PBE gives In2AlN3 (space group Cmc21) (-2.4% biaxial strain in the (100) plane, other dimensions held) a hole mass (harmonic mean over directions) of 0.401 m_e, an energy relative to the unstrained cell of 17.59 meV/atom and a mean in-plane stress, positive in tension of -8.784 GPa.
PBE gives wurtzite CdS (remark: doubtful) a static dielectric constant of 10.0. Experimentally, CdS (P63mc) has a static permittivity of 9.53 (single crystal, SAW substrate).
PBEsol predicts that trigonal Ge5Si (space group No. 164) (-2% isotropic strain within the (0001) plane) has a volume of 21.7 Å³ per atom.
PBEsol gives orthorhombic MgZnO2 (space group No. 31) (uniaxially strained by -2.4% along [001]) a volume of 11.8 Å³ per atom.
PBEsol gives rhombohedral HgMgSe2 (space group No. 160) an energy relative to the P3m1 structure of 3.88 meV/atom.
r2SCAN gives tetragonal Cu2CdTiSe4 (space group No. 121) a volume of 23.3 Å³ per atom.
PBE predicts that monoclinic Fe4Co2PtNi (space group No. 12) (+2% isotropic strain within the (001) plane) has a magnetic moment of 1.86 μB per atom.
PBEsol predicts that orthorhombic ZnCdSeTe (space group No. 25) (uniaxially strained by +2% along [010]) has a hole mass (harmonic mean over directions) of 0.150 m_e, an energy relative to the unstrained cell of 1.790 meV/atom and a uniaxial stress, positive in tension of 1.071 GPa.
PBEsol gives rutile-type ZrO2 (space group No. 136) (remark: doubtful: it includes the strain energy of another functional's geometry) a formation energy of -3.54 eV per atom. Measurements on ZrO2 (monoclinic, P21/c) find a formation enthalpy of -3.78 eV/atom (298 K).
optB86b-vdW predicts that orthorhombic PbTiO2S (space group No. 38) (at 4 gigapascals) has a volume of 15.1 Å³ per atom.
PBE+D3(BJ) predicts that monoclinic NbWMo2S8 (space group No. 8) (at 4.5 gigapascals) has a longest distance from Mo to its first shell of neighbours of 2.399 Å and a change in volume of -6.286 %.
Stillinger-Weber (force field) gives CdZn4S4Se (space group R3m) (remark: without LO-TO splitting) a highest zone-center phonon of 458 cm⁻¹.
PBE predicts that a 2D slab of W3S5Se (remark: doubtful) has an ionization energy of 5.38 eV.
bond-order (force field) gives monoclinic Cd4SeTe3 (space group No. 8) an energy relative to the Pm structure of 1.39 meV/atom.
MACE-MPA-0+D3(BJ) (machine-learned potential) predicts that ZrSiS (space group P4/nmm) (+2.4% biaxial strain in the (001) plane) has an energy relative to the unstrained cell of 21.63 meV/atom and a mean in-plane stress, positive in tension of 8.618 GPa.
PBEsol gives tetragonal B2PN (space group No. 115) a calculated band gap of 0.28 eV.